Calculated properties

orthorhombic MoSiB4 [Immm] | BEEF-vdW | theoretical band-gap energy 0.00 eV
trigonal molybdenum aluminum silicide MoAlSi [P3212] | HSE06 | theoretical band-gap energy 0.00 eV